First-principles data

| crystal | space group | case | theory | remark | result |
|---|---|---|---|---|---|
| beta-Ga2O3 | - | nearest-neighbor Zr_Ga–Li_Ga pair, in its lowest form at each charge | r2SCAN | its two charges lie on unlike sites or axes; one charge would lose its carrier to a band; not checked against measurements | charge-state transition level (+1/0) referenced to the VBM -0.06 eV; dε(+1/0)/dP, referenced to the VBM -12 meV/GPa; pressure coefficient of the depth of the (+1/0) charge transition level below the conduction band edge 57 meV/GPa |
| rutile TiO2 | P4_2/mnm | Ru_Ti center, charge +2, spin 1, about C2 symmetry, nucleus: Ti with 6 O at 1.83 to 2.12 Å, 3.04 Å from the atom with the most spin, mean of 2 alike | HSE06 | hardly checked against measurements for such a metal | principal titanium-47 hyperfine parameter closest to zero -4.13 MHz; principal titanium-47 hyperfine parameter of intermediate magnitude -4.62 MHz; ⁴⁷Ti principal hyperfine coupling constant (largest in magnitude) -6.63 MHz; core spin-polarisation contribution to the ⁴⁷Ti Fermi contact term 0.02 MHz |
| homogeneous gas reaction RhH(CO)4 + CF3 → Rh(CO)4 + CHF3 (abstraction route) | - | - | PBE0-D3(BJ)//ωB97X-D3(BJ) | the same calculation in ωB97M-V missed its lab check on activation energies | activation enthalpy ΔH‡ at 298 K for the doublet pathway from isolated reactants -5.9 kJ mol⁻¹ |
| oxidation reaction of Si(GeH3)2(OH)-GeH3 (cluster representation of SiGe) at its Si–Ge bond with the aqueous H2O2/F⁻ system | - | 3 further explicit waters, etchant at 1 mol/L, its parts already together, multistep oxidation | PBE0-D3(BJ)/SMD//B3LYP-D4 | this method missed its lab check; the change with temperature is unreliable; ωB97M-V's barriers for Ge and SiGe are far above those from measured etch rates | log₁₀(k_TST/s⁻¹) per bond (80 °C, [preassociated etchant] = 1 M) 1.0 |
| H_1 on W(100) | - | - | r2SCAN+rVV10 | the slab's magnetism may be an artefact | dTS(ad–W), shortest, lowest-barrier hop 1.81 Å; perpendicular height at the transition state for the most favourable hop, referenced to the clean surface's highest atom 1.53 Å; Bader charge at the saddle point of the lowest-barrier hop -0.43 e; size of the adatom's Hirshfeld spin moment at the activated state of the easiest hop 0.00 μB |
| atomic-C-covered Al-terminated D023-ZrAl3(110) surface | - | 1.47 nm² cell | rev-vdW-DF2 | the surface itself rearranges; at best metastable in rev-vdW-DF2 | eΦ at an adsorbate coverage of 10.2 per nm² 4.09 eV; mean Bader charge per adsorbate at 10.2 per nm² -2.66 e |
| bridged organosilica glass (SiCOH) with 25% CH2 and 75% O bridges (simulated as Si32C16O48H32) | - | reaction Si-O + CH3OH → Si-OCH3 + H-O of one molecule with one Si-O bond, at one 1.64 Å bond picked for a low transition state, with the attacked Si bonded to 3 O and 1 C, and the leaving O to 2 Si at an angle of 131° to the bond, at the transition state | r2SCAN+rVV10 | the glass is a bond-switching model; the highest of 2 saddles | Bader charge on Si at the site of attack 3.14 e; AIM charge on the departing oxygen atom -1.54 e; Bader charge on the O atom of the molecule -1.34 e; partial charge (Bader) on the transferred H 0.66 e |
| low-cristobalite SiO2 (101) facet terminated by single silanols at 4.9/nm² | - | C atom (bonded to H, O and 2 C; one of 4 alike) of intact adsorbed Zr(OiPr)4, coverage 0.61 per nm² | HSE06 ΔSCF on r2SCAN+rVV10 geometries | not checked against measurements; at best metastable, as a reacted form is lower | core-level C 1s binding-energy shift (relative to C bonded to H, O and 2 C in gaseous Zr(OiPr)4) -0.38 eV |
| a Ga vacancy near the interface of Al2O3 on Ga-terminated GaAs(001) | - | 3.2 Å into the GaAs from interface 1, the upper cation-terminated (001) face of GaAs against Al2O3, at a site bonded to 4 As, Fermi level at the VBM of GaAs, against α-Ga | HSE06 | one site in one model; includes a wider rearrangement of the stack; a hybrid's energy for a metal is a doubtful reference; not checked against measurements | defect formation energy E_f for q = -1 3.45 eV |
| a-Ga-Zn-O (cation ratio Ga:Zn = 5:1) | - | Ga atom (bonded to 4 O; 2.62 Å from the defect) (the higher in coupling of 2 such) at interstitial H (charge -1; as H on metal; nearest metals Zn at 1.7 Å, Ga at 1.7 Å, Ga at 2.6 Å, Ga at 2.6 Å and Ga at 3.3 Å) | LAK on r2SCAN geometries | such values missed their lab check; a learned potential made the glass; usually not the lowest form at this charge; the sign means little, as η is near 1 | gallium-71 quadrupolar coupling C_Q 12.5 MHz |
| an extra La atom in amorphous SiOₓ with x = 1.75 | - | mean over cells' lowest sites | r2SCAN | not checked against measurements; the glass is a bond-switching model | charge-state transition level (+3/+1) referenced to the VBM 1.00 eV; charge-state transition level (+1/0) referenced to the VBM 3.62 eV |
| a-In-Ga-O (cation ratio In:Ga = 2:1) | - | Ga atom (bonded to 4 O; 3.49 Å from the defect) at an O vacancy (charge 0; the missing O was bonded to 4 In; nearest metals In at 1.8 Å, In at 1.9 Å, In at 2.4 Å, In at 2.5 Å and Ga at 3.5 Å) | r2SCAN | such values missed their lab check; a learned potential made the glass | gallium-71 quadrupolar coupling C_Q 23.3 MHz; EFG tensor asymmetry 0.17 |
| rutile GeO2 | - | W_Ge center, net spin 1 μB at charge +1 and 2 μB at charge 0 | HISS | such values missed their lab check | photon energy of vertical emission on electron capture at charge +1, if radiative 0.26 eV; E_abs for electron photoemission to the conduction band from q = 0 (vertical) 2.13 eV; photon energy of vertical emission on hole capture at charge 0, if radiative 2.91 eV; vertical absorption energy for exciting a valence band electron to the defect at charge +1 4.78 eV |
| amorphous Ga-Zn oxide (Ga:Zn = 1:1) | - | Zn atom (bonded to 5 O at 1.95 to 2.22 Å), defect-free, quenched sample 3 | r2SCAN | such values missed their lab check; a learned potential made the glass | ⁶⁷Zn quadrupolar coupling constant C_Q -14.6 MHz; EFG tensor asymmetry 0.34 |
| h-BN | P63/mmc | C on N's site next to C on N's site, at the measured lattice, charge -1, spin 1/2, about C2v symmetry, nucleus: B with 1 N at 1.47 Å and 2 C at 1.48 Å, 1.48 Å from the atom with the most spin | r2SCAN on HSE06 geometries | - | nuclear quadrupole coupling constant of ¹¹B 4.07 MHz; net spin within the atom's Voronoi cell -0.037 electrons |
| Al7BN8 | Cm | Ar_i center, an ordered alloy | HSE06 | the carriers may be the host's own; a lower state may be missing; the guest may have taken a host atom's site; a charge may not be stable; the host's gap may be too narrow; this method missed its lab check | charge-state transition level (+4/+3) referenced to the VBM 0.02 eV; charge-state transition level (+4/+3) under the CBM 5.02 eV |
| substitutional Pd at the Nb site 4.1 Å below the Si-terminated NbSi2(10-12) surface | - | - | r2SCAN+rVV10 on rescaled rev-vdW-DF2 geometries | the same calculation in rev-vdW-DF2 missed its lab check on pure metals | substitutional energy of Pd at the Nb site (μ_Pd and μ_Nb from the pure solids) 1.98 eV |
| Ru(η5-C5H5)2 on clean InAs (110) | - | coverage 0.64 per nm², intact | ωB97M-V//r2SCAN+rVV10 | the same calculation in r2SCAN+rVV10 missed its lab check | ΔE_ads (negative means binding) -0.84 eV |
| polar orthorhombic HfO2 | Pca2_1 | nearest-neighbor V_O–Si_Hf pair, charge -3, spin 1/2, on the O site with 3 Hf at a mean 2.10 Å, about C1 symmetry, nucleus: O with 4 Hf at 2.14 to 2.23 Å, 3.47 Å from the atom with the most spin | HSE06 | the electron may be partly the host's own | isotropic hyperfine parameter a for ¹⁷O -14.1 MHz; anisotropic ¹⁷O hyperfine coupling constant b (A∥ = a + 2b) -5.22 MHz; ¹⁷O NQCC 1.26 MHz; asymmetry parameter of the electric-field-gradient (EFG) tensor 0.41; net spin within the atom's Voronoi cell 0.062 electrons; s-orbital spin population in the atom's PAW sphere 0.002 electrons |
| amorphous mixed oxide of indium, gallium and zinc in the atomic proportions 1:1:2 | - | O atom (bonded to 4 Zn; 3.65 Å from the defect) at an O vacancy (charge +2; the missing O was bonded to 4 Zn; nearest metals Zn at 1.9 Å, Zn at 2.2 Å, Zn at 2.4 Å, Zn at 2.7 Å and Zn at 2.9 Å) | LAK on r2SCAN geometries | such values missed their lab check; a learned potential made the glass | C_Q (e²qQ/h) of ¹⁷O 2.57 MHz |
| CH3C(CH)CH3 adsorbed on Si-terminated Mo5Si3(110) | - | - | RPBE//rev-vdW-DF2 | the same calculation in rev-vdW-DF2 missed its lab check | formation energy relative to CH4(g) and H2(g) 3.96 eV |
| hydroxylated alpha-phase Al2O3 (0001) with 15.3 × 10¹⁴ bridging OH groups per cm² | - | Sb atom (in Cl2Sb; bonded to 2 Cl, and to O of the surface) of the adsorbed product of the step O-H* + SbCl3 → O-SbCl2* + HCl, coverage 0.73 per nm² | PBEsol ΔSCF on r2SCAN+rVV10 geometries | its lab check passed, but had no case like this; its calibration, in a metal, may not carry over; the product may have lower forms; less sure, as electrons probably drifted into a level that the hole pulls down | Sb 3d5/2 core-level binding energy (CLBE, from the surface's pre-adsorption vacuum level, aligned to one measured peak) 534.44 eV |
| one Si atom on freestanding h-BN monolayer with a V_B defect having its 3 rim sites occupied by substitutional O | - | - | rev-vdW-DF2 on r2SCAN+rVV10 geometries | r2SCAN+rVV10 missed the one such barrier measured; bonds of the sheet break open; the atom probably desorbs more easily than it passes; partly strain, at r2SCAN+rVV10's lattice constant | penetration barrier through the sheet from the landing site 2.04 eV |
| amorphous In-Ga-Zn oxide (In:Ga:Zn = 4:1:1) | - | In atom (bonded to 5 O; 2.83 Å from the defect) at interstitial H (charge -1; as a hydroxyl; nearest metals In at 2.6 Å, In at 2.7 Å, In at 2.8 Å, Zn at 3.2 Å and In at 3.2 Å) | HSE06 on r2SCAN geometries | such values missed their lab check, which had only other elements; a learned potential made the glass; it may ionize in a larger cell; metals trap two of the electrons, and in HSE06 such forms are almost never as stable as charge +1 | C_Q (e²qQ/h) of ¹¹⁵In 103 MHz |
| a-In-Zn-O (cation ratio In:Zn = 1:5) | - | Zn atom (bonded to 4 O; 3.97 Å from the defect) at an O vacancy (charge 0; the missing O was bonded to 4 Zn; nearest metals Zn at 1.7 Å, Zn at 1.7 Å, Zn at 1.8 Å, Zn at 2.4 Å and Zn at 3.2 Å) | r2SCAN | such values missed their lab check; a learned potential made the glass | ⁶⁷Zn quadrupolar coupling constant C_Q 17.9 MHz; EFG tensor asymmetry 0.41 |
| F⁻ attack on a GeH2(SiH3)-OH cluster representing SiGe with Ge–O bond rupture in aqueous medium | - | 3 further explicit waters, etchant at 1 mol/L, associative path | r2SCAN-D4/SMD//B3LYP-D4 | this method missed its lab check; the change with temperature is unreliable; rough, as its top isn't a saddle | per-bond log10 TST rate (rate in s⁻¹) for 1 M etchant at T = 80 °C -0.6 |
| Ti2N | P4_2/mnm | vacancy-assisted Pd migration, on Ti's site, paired with a vacancy of Ti, rich limits set by the pure elements or spontaneous vacancies, ignoring other compounds | PBEsol on r2SCAN geometries | the same calculation in r2SCAN missed its lab check; diffusion in real samples may be far faster | Ea for diffusion, equilibrium cv, Ti-rich 5.86 eV; Ea for diffusion, equilibrium cv, N-rich 3.65 eV |
| zinc-blende InP | F-43m | nearest-neighbor Sn_In–O_P pair, charge 0, atom: Sn with 3 P at 2.61 Å and 1 O at 3.09 Å, part of the defect | r2SCAN | - | ground-state partial charge on tin from Bader analysis 0.69 e |
| amorphous In-Ga oxide (In:Ga = 1:1) | - | O atom (bonded to 2 In and 1 Ga at 1.84 to 2.17 Å), defect-free, quenched sample 5 | HSE06 on r2SCAN geometries | such values missed their lab check; a learned potential made the glass | C_Q (e²qQ/h) of ¹⁷O 6.44 MHz |
| initially clean ZrN(100) after adsorption of 2.4 O atoms per nm² | - | reaction H2O(g) → O(surface) + H2(g), 0.84 nm² cell | r2SCAN+rVV10 | not checked against measurements; a rebuilt layer, which a real surface needn't reach | average ΔE of reaction over the coverage range from zero to the present coverage -1.19 eV |
| ligand exchange [Cu(C6H5N3)(H2O)2]⁺ + C6H5N3 → [Cu(C6H5N3)2(H2O)]⁺ + H2O in water | - | ligand, in any protonation state: benzotriazole | PBE0-D3(BJ)/SMD//B3LYP-D4 with no outer waters | the same calculation in ωB97M-V/SMD missed its lab check; the method's mean absolute error on like measurements is 10.0 log units | log10 of the complex formation constant at 25 °C 2.9 |
| 8-formula-unit BaTiO3 perovskite supercell with 4 Sr substituted for Ba and 4 Hf for Ti | - | one quasi-random cell, stress-free, space group P1 | r2SCAN+rVV10 | not checked against measurements | oxygen character of the valence-band-edge states 0.97; fractional contribution of titanium to the conduction band edge 0.83; fractional contribution of oxygen to the conduction band edge 0.08; fractional contribution of hafnium to the conduction band edge 0.07 |